Calculated properties

We ran DFT (PBEsol) on W5TaNi2 in P-4m2 and found that its average volume per atom is 14.7 A^3/atom.
When Mg7CuO8 in P4/mmm is calculated with HSE06 hybrid DFT, the average volume per atom is 9.3 A^3/atom.
When Zr<sub>5</sub>Sb<sub>4</sub> in P6<sub>3</sub>/mcm ((11-20) in-plane biaxial strain of -3%) is calculated with r2SCAN meta-GGA, the average volume per atom is 21.6 A^3/atom.
We ran r2SCAN+D3(BJ) on In2Ga2SSe3 in Pm (-2.4% biaxial strain in the (001) plane) and found that its average volume per atom is 25.3 A^3/atom.